Simulation summary

With DFT (PBE), we obtain for HfIn2BaO6 (P4/mmm) an electron effective mass m* of 0.46 m_e.